DFT results

With GGA-PBEsol, we obtain for hexagonal CoSiTi (P-62m) (+1% strain applied along the [1-100] axis) a DOS within ~0.2 eV of EF of 0.755 states/eV per atom, an E_strain of 0.973 meV atom⁻¹ and a uniaxial stress (tension positive) of 2.462 GPa.

Calculations on a two-dimensional structure of S4Se2W3 with MS2 (remark: doubtful) yield an EA of 3.45 eV.

Calculations on hexagonal Co6Si2Ti (P-6) (under an applied pressure of 9 GPa) with GGA-PBEsol yield a cell volume per atom of 10.3 A^3/atom.

Calculations on orthorhombic MoNb (Cmmm) with SCAN yield a cell volume per atom of 16.7 A^3/atom.

Calculations on tetragonal In2N4ScY (P4/mmm) with WC yield a DOS within ~0.2 eV of EF of 0.008 states/eV per atom.

Calculations on CsTiBr3 (P63/mmc) with GGA-PBEsol yield a DOS within ~0.2 eV of EF of 0.575 states/eV per atom and a degree of spin polarisation around EF of 79.34 %.

Calculations on orthorhombic C4RuSc3 (Immm) (-3% isotropic strain within the (001) plane) with GGA-PBEsol yield a DOS within ~0.2 eV of EF of 0.337 states/eV per atom and a mean in-plane stress σ∥ (positive = tensile) of -14.37 GPa.

With optB88-vdW, we obtain for h-BN (P63/mmc) an electron effective mass m* of 0.50 m0.

With GGA-PBEsol, we obtain for rhombohedral ordered Sn0.5Si0.5C (R3m) (+0.8% isotropic strain within the (0001) plane) a lowest Γ-point phonon frequency excluding acoustic modes (imaginary reported as negative) of 167.8 cm⁻¹.

Calculations on GeSnO4 (Cmmm) (+3% uniaxial strain along [010]) with GGA-PBEsol (remark: without LO-TO splitting) yield a highest-frequency Γ mode without LO–TO splitting of 746 cm⁻¹.

With HSE06@PBE, we obtain for MgZn5O6 (P31m) (-2.25% biaxial strain in the (0001) plane, other dimensions held) a calculated bandgap energy of 2.96 eV.

Calculations on CuSnF6 (R-3) (-1% uniaxial strain along [0001]) with GGA-PBEsol yield an avg. transverse strain εT of 0.617 %.

With PET-MAD-S 1.6 (machine-learned potential), we obtain for NaCuSe (P4/nmm) (-1.2% uniaxial strain along [110]) an E_strain of 0.384 meV atom⁻¹ and a uniaxial stress (tension positive) of -0.576 GPa.

With PBE+U, we obtain for Cr2PtO5 (Cmcm) a cell volume per atom of 12.0 A^3/atom.

With GGA-PBE, we obtain for WMoO6 (Fm-3m) an a of 7.653 angstrom, a calculated density of 5.568 g/cm^3 and a mean nearest-neighbour distance of 1.910 angstrom.

Calculations on CsCl-type MoTa (+3.6% [001]/[110] shear strain) with PET-OMat-S (machine-learned potential) yield an E_strain of 2.921 meV atom⁻¹ and a stress in shear of 1.613 GPa.